Computed values

Task: estimate the r2SCAN+rVV10 result for an m-Hf₀.₅Zr₀.₅O₂ (001) slab in vacuum (P21/c, 8 cation layers) (hafnium planes alternating with zirconium planes, each surface having 2 oxygen atom(s) per 27 Å² cell replaced with 2 fluorine atoms apiece) (remark: not checked against measurements).
Answer: cation layer 1–2 spacing (numbering from the higher-E_vac side) 2.635 Å, cation layer 2–3 spacing (numbering from the higher-E_vac side) 2.596 Å, cation layer 3–4 spacing (numbering from the higher-E_vac side) 2.599 Å, cation layer 4–5 spacing (numbering from the higher-E_vac side) 2.599 Å, cation layer 5–6 spacing (numbering from the higher-E_vac side) 2.598 Å and cation layer 6–7 spacing (numbering from the higher-E_vac side) 2.594 Å

Q: What does LAK on r2SCAN geometries give for a Zn atom (bonded to 4 O; 2.80 Å from the defect) at interstitial H (charge -1; as a hydroxyl; nearest metals Ga at 2.3 Å, Zn at 2.5 Å, Zn at 2.8 Å, Zn at 2.9 Å and Zn at 3.0 Å) in amorphous oxide of Ga and Zn in the atomic ratio 1:1 (remark: such values missed their lab check; a learned potential made the glass; metals trap two of the electrons, and in HSE06 such forms are almost never as stable as charge +1; includes a lasting rearrangement of the glass)?
A: The C_Q(⁶⁷Zn) is 22.5 MHz.

Task: estimate the PBEsol ΔSCF on HSE06 geometries result for an O atom (bonded to 2 Al at 1.69 to 1.74 Å with an angle of 130°; 3.0 Å from the defect's centre; 1.2 Å into the amorphous Al2O3 from the interface at the N face (000-1) of Al0.25Ga0.75N) at an O vacancy (charge +2; 3.9 Å into the amorphous Al2O3 from the interface at the N face (000-1) of Al0.25Ga0.75N) in a stack of Al₀.₂₅Ga₀.₇₅N(0001) with an overlayer of Al₂O₃ (remark: atoms' shifts narrowly missed their lab check; one small model of the interface; the glass has partly ordered; includes a wider rearrangement of the stack; atoms move off their sites).
Answer: O 1s CLS vs. mean BE inside defect-free a-Al₂O₃ -0.71 eV, O 1s binding energy shift due to initial-state effects, relative to the line averaged over the interior of the amorphous Al₂O₃ before the defect is introduced -0.44 eV and ΔBE(O 1s), final-state component, w.r.t. avg. BE inside defect-free a-Al₂O₃ -0.27 eV

Task: estimate the r2SCAN ΔSCF on r2SCAN+rVV10 geometries result for a Ta atom (bonded to 5 Cl, and to N of the surface) of intact adsorbed TaCl5 on amorphous Si3N4 with 4.3 NH2 and 4.3 NH per nm² (coverage 0.86 per nm²) (remark: not checked against measurements; one small patch, and a learned potential made the glass; the surface is metastable, as it has a lower form; a bond of the surface opens; less sure, as electrons probably drifted into a level that the hole pulls down; less sure for a transition metal in a compound).
Answer: tantalum 4f7/2 core-electron binding energy shift (ΔCEBE) from Ta bonded to 5 Cl in gaseous TaCl₅ -3.46 eV and final-state contribution to the Ta 4f7/2 core-level shift relative to Ta bonded to 5 Cl in gas-phase TaCl₅ -1.36 eV

Q: What does PBEsol on r2SCAN geometries give for the I2 stacking fault on (0001) in a random wurtzite Ga0.5Al0.5N alloy (without segregation) (remark: the same calculation in r2SCAN missed its lab check)?
A: The SFE is 86.5 mJ/m².

Task: estimate the r2SCAN+rVV10 result for a slab model of the orthorhombic Pca21 ZrO₂ (111) surface (free-standing, 10 cation layers) (polarized along c, with F⁻ adsorbates on the positive surface and fluorine substituted for oxygen on the negative, each at a coverage of 1 per 46 Å²) (remark: not checked against measurements; the k-mesh can miss a band edge).
Answer: ionization potential E_vac − E_VBM at the positively polarized surface 7.16 eV, ionization energy of the negative polar surface 6.75 eV, electron affinity (positive polarization face) 3.15 eV, P− surface electron affinity 2.73 eV and theoretical energy gap (counting any surface states) 4.02 eV

Task: estimate the B2GP-PLYP-D3(BJ)//ωB97X-D3(BJ) result for the gas-phase dissociative ionization e⁻ + HfEtCl → HfEt⁺ (rearranged) + Cl + 2 e⁻ (remark: not checked against measurements; the spin-orbit correction may lower a closed shell slightly too much).
Answer: thermodynamic energy threshold E_thr at 0 K 11.56 eV

Task: estimate the HSE06 on r2SCAN geometries result for an In atom (neighbours O at 2.06, 2.06, 2.08 and 2.10 Å; nearest metal Ga at 3.09 Å; 3.54 Å from the defect) at an O vacancy (charge +2; the missing O was bonded to 4 In; nearest metals In at 2.0 Å, In at 2.2 Å, In at 2.5 Å, Ga at 3.2 Å and In at 3.5 Å) in amorphous oxide of In and Ga in the atomic ratio 1:2 (remark: such values missed their lab check, which had only other elements; a learned potential made the glass; includes a lasting rearrangement of the glass; the sign means little, as η is near 1).
Answer: QCC C_Q for In-115 -197 MHz and electric field gradient asymmetry parameter 0.99

Q: What does HSE06//r2SCAN+rVV10 give for the removal of one surface atom as H2O(g) on rearranged F-containing amorphous Al₂O₃ after adsorption of 3.6 HF/nm² (simulation cell with a 1.11 nm² cross-section parallel to the surface) (remark: not checked against measurements; a rebuilt layer, which a real surface needn't reach; an upper bound; one patch of a glass that a learned potential made)?
A: The ΔE_removal at the most favorable site found, with any ligands drawn from the surface is 1.45 eV.

Q: What does PBEsol give for layered hexagonal (held flat) Al0.67Sc0.33N with B on 2.08% of the cation sites (stress-free, one quasi-random Al31Sc16BN48 cell) (remark: not checked against measurements)?
A: The relative energy (wurtzite phase = 0) is 56.6 meV per formula unit.

Task: estimate the r²SCAN result for an O atom (neighbours In at 2.02 Å (which has 6 O), In at 2.04 Å (5 O), In at 2.18 Å (6 O); 3.59 Å from the defect) at interstitial H (charge -1; as H on metal; nearest metals In at 1.8 Å, In at 2.2 Å, In at 2.8 Å, In at 3.4 Å and In at 3.5 Å) in amorphous In2O3 (remark: such values missed their lab check; a learned potential made the glass; usually not the lowest form at this charge).
Answer: ¹⁷O NMR quadrupolar coupling parameter C_Q 3.92 MHz and electric field gradient asymmetry parameter 0.48

Q: What does transition-state theory on r2SCAN+rVV10 give for the reaction TaCl5 → TaCl4* + Cl* at a full inhibitor layer of aniline (bound by aniline → C6H6N* + ½ H2; 2.6 per nm²), less one molecule per cell, on pristine Mo(110) (10 Pa gas pressure, 1.54 nm² cell) (remark: not checked against measurements; with estimated vibrations)?
A: The log10(ν / s⁻¹) of the reaction out of the adsorbed state at 400 °C is 13.2 and the decadic logarithm of the rate coefficient in s⁻¹ for reaction out of the adsorbed state at 400 °C is 7.4.

Task: estimate the PBEsol + Boltzmann transport with a constant mean free path result for NiNbGe [Pnma, No. 62] (structure optimized with r2SCAN, axes chosen so that c > a > b) (remark: not checked against measurements).
Answer: three-axis-averaged transverse orbital Δρ/ρ(0) at Bℓ = 100 T nm (ℓ the mean free path) 2.1 %, three-axis-averaged transverse orbital Δρ/ρ(0) at Bℓ = 1000 T nm (ℓ the mean free path) 45 %, relative resistivity change from orbital motion in a longitudinal magnetic field, averaged over three axes at Bℓ = 100 T nm 1.3 % and relative resistivity change from orbital motion in a longitudinal magnetic field, averaged over three axes at Bℓ = 1000 T nm 23 %

Task: estimate the r2SCAN+rVV10 result for rock-salt MgO with 4 Be for Mg in 16 formula units (one quasi-random cell, (111) film at +2% biaxial strain, space group P1) (remark: not checked against measurements; for one orientation of the dopants).
Answer: theoretical energy gap 5.21 eV

Q: What does BEEF-vdW on rev-vdW-DF2 geometries give for an ordered monolayer of the carboxylic acid C9H18O2 (R-COOH → RCOO* + H*, R = octyl, H* on a surface anion) on bare (101)-oriented anatase TiO₂ substrate (2-molecule cell, 3.45 molecules/nm²) (remark: not checked against measurements; protons moved, so the layer isn't quite the equation's product)?
A: The monolayer formation energy per molecule from the uncoated substrate and the vapor (negative values favorable) is -1.46 eV.

Q: What does harmonic transition-state theory on rev-vdW-DF2 give for CHCC(a) → CH(a) + C2(a), CoSi₂(110), Co/Si termination (remark: this method missed its lab check on barriers)?
A: The log10 of the rate constant of the forward reaction in s⁻¹ at 200 °C is -4.0, the log10 of the rate constant of the forward reaction in s⁻¹ at 300 °C is -1.0, the log10 of the rate constant of the forward reaction in s⁻¹ at 400 °C is 1.1 and the log10 of the backward rate constant in site⁻¹ s⁻¹ at 300 °C and unit coverages is 3.2.

Q: What does r2SCAN on r2SCAN+rVV10 geometries give for Re-doped 2H-MoSe₂ (P63/mmc) with 2% of Mo sites substituted (3.2×10²⁰ cm⁻³) (neutral dopants periodically arranged in the layered bulk, cell fixed to the undoped r2SCAN+rVV10 one, spin-orbit interaction omitted) (remark: not checked against measurements)?
A: The energy of the conduction valley at 0.25 of the way from K to H relative to the band edge (undoped host) is 0.179 eV, the change on doping in the energy of the conduction valley at 0.25 of the way from K to H relative to the band edge is -0.006 eV, the depth of the valence valley at K below the valence band edge (undoped host) is 0.323 eV and the change on doping in the depth of the valence valley at K below the valence band edge is -0.003 eV.

Q: What does PBE0-D3(BJ)//ωB97X-D3(BJ) give for gas-phase negative ion formation via e⁻ + Hf(O)H → HfO + H⁻ (remark: not checked against measurements)?
A: The thermodynamic energy threshold E_thr at 0 K is 1.74 eV.

Q: What does transition-state theory on r2SCAN+rVV10 give for the reaction Hf(NMe2)4 → C8H23HfN4* + H* (by C-H scission; Hf(NMe2)4 = tetrakis(dimethylamido)hafnium) at a full inhibitor layer of aniline (bound by aniline → C6H6N* + ½ H2; 1.9 per nm²), less one molecule per cell, on pristine Ru(0001) (10 Pa gas pressure, 1.57 nm² cell) (remark: not checked against measurements; with estimated vibrations)?
A: The lg(r_net / s⁻¹) per site, competing pathways excluded, T = 150 °C is 4.1, the lg(r_net / s⁻¹) per site, competing pathways excluded, T = 250 °C is 4.1 and the lg(r_net / s⁻¹) per site, competing pathways excluded, T = 350 °C is 4.0.

Task: estimate the LAK on r2SCAN geometries result for an O atom (bonded to 1 In and 2 Ga; 2.94 Å from the defect) at interstitial H (charge -1; as H on metal; nearest metals Zn at 1.8 Å, In at 1.9 Å, Ga at 2.7 Å, In at 3.2 Å and Ga at 3.2 Å) in amorphous In-Ga-Zn-O (In:Ga:Zn = 1:3:2) (remark: such values missed their lab check; a learned potential made the glass; usually not the lowest form at this charge).
Answer: ¹⁷O NMR quadrupolar coupling parameter C_Q 5.20 MHz

Q: What does r²SCAN give for an O atom (bonded to 1 In and 2 Zn; 3.20 Å from the defect) at an O vacancy holding one H (charge -1; as H on metal; the missing O was bonded to 2 In and 2 Zn; nearest metals Zn at 1.8 Å, In at 2.0 Å, Zn at 2.3 Å, In at 2.7 Å and In at 3.7 Å) in amorphous In-Ga-Zn-O (In:Ga:Zn = 5:1:6) (remark: not checked against measurements; a learned potential made the glass; it may ionize in a larger cell; metals trap two of the electrons, and in HSE06 such forms are almost never as stable as charge +1; without the cell's charged background, about 0.2 eV higher per unit of positive charge; with the core hole its sign may differ)?
A: The O 1s BE shift (initial state only) vs. mean O BE of the defect-free film is 0.30 eV and the ΔE_B(O 1s, initial state) with respect to the same site in the defect-free cell is 0.02 eV.

Task: estimate the HSE06 result for a defect pair of an As-on-Si substitution and a native O interstitial (As_{Si}–Oᵢ) in quartz (silicon(IV) oxide) [P3₂21, No. 154] (charge 0, spin 1/2, about C1 symmetry, nucleus: O with 1 As at 1.72 Å, part of the defect and with the most spin).
Answer: ¹⁷O principal hyperfine coupling constant (smallest in magnitude) 96.1 MHz, intermediate-magnitude principal value of the ¹⁷O hyperfine tensor 96.7 MHz, oxygen-17 hyperfine interaction tensor eigenvalue farthest from zero -292 MHz and core-polarization contribution to the ¹⁷O isotropic hyperfine coupling constant 112 MHz

Q: What does transition-state theory on optB88-vdW//r2SCAN+rVV10 give for the reaction C6H9* + H2O → hexyne + OH* at a full inhibitor layer of 3-hexyne (bound by hexyne → C6H9* + ½ H2; 3.4 per nm²) on pristine W(110) (10 Pa gas pressure, 1.48 nm² cell) (remark: r2SCAN+rVV10 missed its lab check on layers' densities and losses; the loss may only thin the layer)?
A: The lg(r_net / s⁻¹) per site, competing pathways excluded, T = 150 °C is -15.7, the lg(r_net / s⁻¹) per site, competing pathways excluded, T = 250 °C is -11.0, the lg(r_net / s⁻¹) per site, competing pathways excluded, T = 350 °C is -8.0 and the lg(r_net / s⁻¹) per site, competing pathways excluded, T = 450 °C is -5.8.

Q: What does PBE0-D3(BJ)//ωB97X-D3(BJ) give for gaseous GaI3 (name: gallium triiodide)?
A: The ionisation energy (vertical) is 9.22 eV.

Q: What does binary-encounter-Bethe (BEB) theory on Hartree-Fock orbitals with an ωB97M-V threshold give for gaseous MoO2(acac)2 (name: bis(acetylacetonato)dioxomolybdenum) (remark: not checked against measurements; Hartree-Fock's electronic state may differ from DFT's)?
A: The peak total electron-impact ionisation cross-section is 32.4 Å² and the incident electron energy at maximum ionization cross section is 88 eV.

Task: estimate the DD-RSH-CAM result for an Ag-on-Sn substitution (Ag_{Sn}) in dizinc stannate (Zn₂SnO₄) [P4₁22, No. 91] (remark: less sure for a partly filled d or f shell; a charge may not be stable; the host's gap may be too wide).
Answer: charge-state transition level (2-/3-) referenced to the VBM 4.71 eV and charge-state transition level (2-/3-) under the CBM 0.07 eV

Q: What does binary-encounter-Bethe (BEB) theory on Hartree-Fock orbitals with an ωB97M-V threshold give for gaseous HfCp2(NH2) (name: amidobis(cyclopentadienyl)hafnium) (remark: not checked against measurements; Hartree-Fock's electronic state may differ from DFT's)?
A: The peak total electron-impact ionisation cross-section is 29.4 Å² and the incident electron energy at maximum ionization cross section is 71 eV.

Q: What does r²SCAN give for F interstitial in amorphous In-Ga-Zn-O (In:Ga:Zn = 10:1:1) (at a site where it rests at charge -1 as a fluoride ion, with F bonded to In at 2.24 Å, Zn at 2.40 Å, In at 2.51 Å, In at 2.64 Å, Fermi level at the conduction band minimum, against ½F2) (remark: a learned potential made the glass; not checked against measurements; one site in one model)?
A: The E_f (q = -1) is -3.19 eV.

Task: estimate the rev-vdW-DF2 result for atomic O on Cp-precovered Rh(111) (1.3 Cp/nm²) (1.57 nm² of surface per periodic cell).
Answer: Bader charge on the adsorbate (net) -0.78 e, ΔΦ (after minus before adsorption) 0.07 eV and top harmonic vibrational frequency of the adsorbed species 481 1/cm

Task: estimate the r2SCAN+rVV10//rev-vdW-DF2 result for a layer of adsorbed CH₃C on silicon-terminated NbSi₂ (101̄2) (1.53 nm² of surface per periodic cell) (remark: not checked against measurements; the surface itself rearranges; lies above a mixture of thinner and denser layers in rev-vdW-DF2).
Answer: integral formation energy per adsorbate at 5.2 nm⁻², CH₄(g)/H₂(g) references 1.93 eV and integral formation energy per adsorbate at 9.1 nm⁻², CH₄(g)/H₂(g) references 2.35 eV

Q: What does ωB97X-D3(BJ) give for the product complex of the gas-phase protolysis Cu(acac)2 + HI → Cu(acac)I + Hacac (doublet; Hacac: acetylacetone (enol), acac: acetylacetonate)?
A: The H-O bond distance (bond that forms during the reaction) is 0.99 Å and the MBO(H–O) for the bond formed during the reaction is 0.90.

Task: estimate the CCSD(T)//ωB97X-D3(BJ) result for gas-phase negative ion formation via e⁻ + (COF)₂ → CFCFO + O⁻ (parent molecule: oxalyl fluoride) (remark: not checked against measurements; a ground state's spin is unsure).
Answer: thermodynamic energy threshold E_thr at 0 K 6.25 eV